Compound & Space group & Case & Theory & Average outward movement of the atoms coordinating the defect site [angstrom] & Maximum change in position of a host atom [angstrom] \\
\hline
Al$_3$In$_3$As$_4$Sb$_2$ & Cm, #8 & point defect $\mathrm{Sb_{In}}^{0}$ (next to 3 As and 1 Sb), 36-site supercell & r2SCAN meta-GGA & 0.118 & 0.186 \\
Pt$_{12}$TaY$_3$ & P4/mmm, #123 & point defect $\mathrm{Ta_{Y}}^{0}$ (site 2 of 2), 32-site supercell & r2SCAN meta-GGA & -0.068 & 0.116 \\
HgSb$_2$ & P$\bar{3}$m1, #164 & point defect $\mathrm{V_{Hg}}^{0}$, 27-site supercell & r2SCAN meta-GGA & 0.036 & 0.038 \\
ZnAu$_4$Sr$_2$Si$_3$ & P$\bar{4}$m2, #115 & point defect $\mathrm{V_{Sr}}^{0}$, 30-site supercell & r2SCAN meta-GGA & -0.040 & 0.170 \\
WMg$_2$SrN$_4$ & Pmn2$_1$, #31 & point defect $\mathrm{V_{Mg}}^{0}$, 32-site supercell & r2SCAN meta-GGA & 0.241 & 0.347 \\
Cu₂SSeTeZr & P1̄ & neutral Cu-on-S antisite defect (Cu_{S}), 24 atoms per supercell & r2SCAN meta-GGA & -0.005 & 0.124 \\
FeCo3Pt4 & I4/mmm & neutral Pt-on-Fe antisite, 32-atom cell & r2SCAN meta-GGA & 0.030 & 0.056 \\
Ni$_2$YGeP & I4mm, #107 & point defect $\mathrm{Y_{Ni}}^{0}$, 25-site supercell & r2SCAN meta-GGA & 0.267 & 0.362 \\
TcNa$_4$O$_5$ & I4, #79 & point defect $\mathrm{V_{Na}}^{0}$, 30-site supercell & r2SCAN meta-GGA & 0.128 & 0.341 \\
NbBiBa$_2$O$_6$ & I4/m, #87 & point defect $\mathrm{V_{Nb}}^{0}$, 40-site supercell & r2SCAN meta-GGA & 0.286 & 0.677 \\
Co$_9$ZrHf$_2$ & C2/m, #12 & point defect $\mathrm{V_{Co}}^{0}$ (site 3 of 3), 36-site supercell & GGA-PBEsol & -0.078 & 0.175 \\
Al$_7$CuNiPt$_3$ & Amm2, #38 & point defect $\mathrm{V_{Pt}}^{0}$ (next to 7 Al and 1 Ni), 24-site supercell & r2SCAN meta-GGA & -0.064 & 0.340 \\
W$_2$TaS$_6$ & Cm, #8 & point defect $\mathrm{V_{S}}^{0}$ (site 2 of 6), 27-site supercell & r²SCAN+D3(BJ) & -0.037 & 0.104 \\
Pd$_2$RbF$_5$ & Imma, #74 & point defect $\mathrm{V_{F}}^{0}$ (site 2 of 2), 32-site supercell & r2SCAN meta-GGA & -0.302 & 1.100 \\
Au$_3$Na$_2$KAs$_2$ & R$\bar{3}$m, #166 & point defect $\mathrm{V_{K}}^{0}$, 32-site supercell & r2SCAN meta-GGA & -0.111 & 0.419 \\
Co$_3$Fe$_5$B$_8$ & Pm, #6 & point defect $\mathrm{V_{Fe}}^{0}$ (site 3 of 5), 32-site supercell & r2SCAN meta-GGA & -0.052 & 0.098 \\
MoMgO$_4$ & Cmcm, #63 & point defect $\mathrm{V_{Mg}}^{0}$, 36-site supercell & HSE06 hybrid DFT & 0.282 & 0.454 \\
Ni$_5$Co$_6$Ir & Cmmm, #65 & point defect $\mathrm{V_{Co}}^{0}$ (next to 4 Co, 1 Ir and 7 Ni), 36-site supercell & r2SCAN meta-GGA & -0.016 & 0.115 \\
Pt$_2$SnS$_4$Se$_2$ & P3m1, #156 & point defect $\mathrm{V_{S}}^{0}$ (site 2 of 4), 36-site supercell & HSE06+D3 & 0.060 & 0.098 \\
cooperite (PtS) & - & point defect $\mathrm{V_{Pt}}^{0}$, 32-atom supercell at +1.5% (001) epitaxial strain & GGA-PBEsol & 0.008 & 0.138 \\
Ca3La2 & R-3m & neutral La vacancy, 35-atom cell & r2SCAN meta-GGA & 0.025 & 0.171 \\
SnIn$_2$CdO$_6$ & R3, #146 & point defect $\mathrm{V_{O}}^{0}$ (site 1 of 2), 30-site supercell & r2SCAN meta-GGA & -0.045 & 0.219 \\
Al$_3$Co$_2$Mn & P4/mmm, #123 & point defect $\mathrm{Al_{Mn}}^{0}$, 24-site supercell & GGA-PBEsol & 0.033 & 0.064 \\
RhAu2Zn3 & P4/mmm & neutral Zn-on-Au antisite, 24-atom cell & r2SCAN meta-GGA & -0.020 & 0.182 \\